Computed values

formula	space group	method	remark	SrNiSn₃–SrNiIn₃ mixing energy (I4mm endmembers as reference) [meV atom⁻¹]
monoclinic In5 Ni2 Sn1 Sr2	C2	PBEsol	doubtful	-11.31